{"compound": "NaCuC₂", "space_group": "P4/mmm", "system": "-2% biaxial strain in the (110) plane", "method": "DFT (r2SCAN)", "strain normal to the (110) plane [%]": 0.751}
{"compound": "In3GaAs4", "space_group": "P-4m2", "system": "+0.75% biaxial strain in the (110) plane", "method": "DFT (r2SCAN)", "strain normal to the (110) plane [%]": -0.783}
{"compound": "TaRu₅Si₄", "space_group": "P4/mmm", "system": "+1.5% biaxial strain in the (110) plane", "method": "DFT (r2SCAN)", "strain normal to the (110) plane [%]": -1.570}
{"compound": "Ta2Si3C4Ge", "space_group": "I-4m2", "system": "-1.5% biaxial strain in the (110) plane", "method": "DFT (r2SCAN)", "strain normal to the (110) plane [%]": 1.640}
{"compound": "GeSe₂", "space_group": "I4̄2d", "system": "-3% biaxial strain in the (110) plane", "method": "DFT (r2SCAN)", "strain normal to the (110) plane [%]": 3.253}
{"compound": "Y3Ru2In", "space_group": "P4/mmm", "system": "-2% biaxial strain in the (110) plane", "method": "DFT (r2SCAN)", "strain normal to the (110) plane [%]": 1.811}
{"compound": "La₅Ag", "space_group": "P4/mmm", "system": "+3% biaxial strain in the (110) plane", "method": "DFT (r2SCAN)", "strain normal to the (110) plane [%]": -3.052}
{"compound": "rutile SnO2", "space_group": "P42/mnm", "system": "-1% biaxial strain in the (110) plane", "method": "DFT (r2SCAN)", "strain normal to the (110) plane [%]": 0.393}
{"compound": "CdAs₂", "space_group": "I4₁22", "system": "-4.5% biaxial strain in the (110) plane", "method": "hybrid DFT (HSE06)", "strain normal to the (110) plane [%]": 2.817}
{"compound": "Ag8Al", "space_group": "I4/mmm", "system": "+3% biaxial strain in the (110) plane", "method": "DFT (r2SCAN)", "strain normal to the (110) plane [%]": -4.720}
{"compound": "Bi₂OS₂", "space_group": "P4/nmm", "system": "+1.5% biaxial strain in the (110) plane", "method": "HSE06+D3", "strain normal to the (110) plane [%]": -0.481}
{"compound": "AlN", "space_group": "P4₂/mnm", "system": "+2% biaxial strain in the (110) plane", "method": "DFT (r2SCAN)", "strain normal to the (110) plane [%]": -1.118}
{"compound": "NaZn₂GaO₄", "space_group": "I4̄2m", "system": "+1% biaxial strain in the (110) plane", "method": "DFT (r2SCAN)", "strain normal to the (110) plane [%]": -1.065}
{"compound": "Ta₂Si", "space_group": "I4/mcm", "system": "-2.4% biaxial strain in the (110) plane", "method": "DFT (r2SCAN)", "strain normal to the (110) plane [%]": 1.736}
{"compound": "chalcopyrite ZnGeP₂", "space_group": "I4̄2d", "system": "+0.5% biaxial strain in the (110) plane", "method": "DFT (r2SCAN)", "strain normal to the (110) plane [%]": -0.253}
{"compound": "Ca₁₀CuAg", "space_group": "I4/mmm", "system": "+2.4% biaxial strain in the (110) plane", "method": "DFT (r2SCAN)", "strain normal to the (110) plane [%]": -1.110}
{"compound": "TlSe-type InGaTe2", "space_group": "I4/mcm", "system": "-1% biaxial strain in the (110) plane", "method": "DFT (r2SCAN)", "strain normal to the (110) plane [%]": 0.765}
{"compound": "CuGa3As2Te2", "space_group": "P-4m2", "system": "+0.5% biaxial strain in the (110) plane", "method": "DFT (r2SCAN)", "strain normal to the (110) plane [%]": -0.478}
{"compound": "Li₃NbO₄", "space_group": "I4/mmm", "system": "-0.75% biaxial strain in the (110) plane", "method": "DFT (r2SCAN)", "strain normal to the (110) plane [%]": 0.358}
{"compound": "GaAl₂As₃", "space_group": "I4̄m2", "system": "+2.4% biaxial strain in the (110) plane", "method": "DFT (r2SCAN)", "strain normal to the (110) plane [%]": -2.259}
{"compound": "β-cristobalite SiO₂", "space_group": "I4̄2d", "system": "+4.5% biaxial strain in the (110) plane", "method": "hybrid DFT (HSE06)", "strain normal to the (110) plane [%]": -0.783}
{"compound": "CsKNa2Te2", "space_group": "P4mm", "system": "+1.2% biaxial strain in the (110) plane", "method": "hybrid DFT (HSE06)", "strain normal to the (110) plane [%]": -0.835}
{"compound": "LuSc₃S₄F₄", "space_group": "I4mm", "system": "+1.5% biaxial strain in the (110) plane", "method": "DFT (r2SCAN)", "strain normal to the (110) plane [%]": -1.349}
{"compound": "TaCo₂B₂", "space_group": "I4/mmm", "system": "-1.5% biaxial strain in the (110) plane", "method": "DFT (r2SCAN)", "strain normal to the (110) plane [%]": 0.800}
{"compound": "ZrNbSn", "space_group": "I4/mmm", "system": "+2% biaxial strain in the (110) plane", "method": "DFT (r2SCAN)", "strain normal to the (110) plane [%]": -0.737}
{"compound": "LaAg₂Al₂", "space_group": "I4/mmm", "system": "+1.5% biaxial strain in the (110) plane", "method": "DFT (r2SCAN)", "strain normal to the (110) plane [%]": -1.547}
{"compound": "W₂B", "space_group": "I4/mcm", "system": "+0.75% biaxial strain in the (110) plane", "method": "DFT (r2SCAN)", "strain normal to the (110) plane [%]": -0.580}
{"compound": "RuIn₃", "space_group": "P4₂/mnm", "system": "-1% biaxial strain in the (110) plane", "method": "DFT (r2SCAN)", "strain normal to the (110) plane [%]": 0.706}
{"compound": "β-BeO", "system": "+2% biaxial strain in the (110) plane", "method": "DFT (r2SCAN)", "strain normal to the (110) plane [%]": -1.000}
{"compound": "La₂PdZnAs₂O₂", "space_group": "P4̄m2", "system": "+2.4% biaxial strain in the (110) plane", "method": "DFT (r2SCAN)", "strain normal to the (110) plane [%]": -1.886}
{"compound": "SrMgZnGa₂", "space_group": "I4̄m2", "system": "+1.5% biaxial strain in the (110) plane", "method": "DFT (r2SCAN)", "strain normal to the (110) plane [%]": -0.885}
{"compound": "Zr₃GeO₈", "space_group": "I4̄2m", "system": "+1% biaxial strain in the (110) plane", "method": "DFT (r2SCAN)", "strain normal to the (110) plane [%]": -0.783}